Computed values

substitutional Zn on the Mo site in freestanding 2H-MoS₂ monolayer | HSE (remark: a lower bound, as the guest's own compounds aren't counted; not checked against measurements) | formation energy when neutral (Mo-rich, with Zn from hcp Zn) 5.86 eV | formation energy when neutral (S-rich, with Zn from hcp Zn) 2.93 eV
substitutional Sn on the W site in freestanding 2H-WS₂ monolayer | r²SCAN+rVV10 (remark: not checked against measurements) | formation energy when neutral (from α-Sn and bcc W) 5.31 eV
substitutional Ge on the Mo site in freestanding 2H-MoTe₂ monolayer | rev-vdW-DF2 (remark: not checked against measurements) | formation energy when neutral (from diamond-structure Ge and bcc Mo) 3.05 eV
oxygen-doped phosphorene, oxygen on the phosphorus site, free-standing monolayer | HSE (remark: not checked against measurements) | formation energy when neutral (from O2 gas and black P) -0.58 eV | formation energy when neutral (with P from the monolayer itself and the rest from the elements) -0.57 eV
Ti on W's site beside O on Se's site in free-standing monolayer 2H-WSe2 | HSE (remark: a lower bound, as the guest's own compounds aren't counted; not checked against measurements) | formation energy when neutral (W-rich, with Ti from hcp Ti and O from O2 gas) -3.37 eV | formation energy when neutral (Se-rich, with Ti from hcp Ti and O from O2 gas) -4.34 eV
an adatom of Li on free-standing monolayer 2H-MoSe2 | rev-vdW-DF2 (remark: depends on the cell's size; not checked against measurements) | formation energy when neutral (from bcc Li) 0.06 eV
Hf adatom on freestanding monolayer 1T-SnS₂ | rev-vdW-DF2 (remark: depends on the cell's size; a carrier spreads over the cell; the same atoms are lower as another defect; not checked against measurements) | formation energy when neutral (from hcp Hf) -0.70 eV
C on B's site beside C on N's site in free-standing monolayer h-BN | rev-vdW-DF2 (remark: a lower bound, as the guest's own compounds aren't counted; not checked against measurements) | formation energy when neutral (B-rich, with C from graphite) 2.13 eV | formation energy when neutral (N-rich, with C from graphite) 2.13 eV
an adatom of Ga on free-standing monolayer GaS | rev-vdW-DF2 (remark: not checked against measurements) | formation energy when neutral (from solid Ga) 1.69 eV | formation energy when neutral (Ga-rich) 1.69 eV | formation energy when neutral (S-rich) 2.97 eV
Se_Sn in free-standing monolayer 1T-SnSe₂ | rev-vdW-DF2 (remark: not checked against measurements) | formation energy when neutral (from solid Se and α-Sn) 1.47 eV | formation energy when neutral (Sn-rich) 1.88 eV | formation energy when neutral (Se-rich) 0.66 eV
an adatom of Cl on free-standing monolayer 1T-PtSe2 | rev-vdW-DF2 (remark: not checked against measurements) | formation energy when neutral (from Cl2 gas) -0.07 eV
I substituting for Se in free-standing monolayer InSe | HSE (remark: depends on the cell's size; not checked against measurements) | formation energy when neutral (from solid I and solid Se) 1.60 eV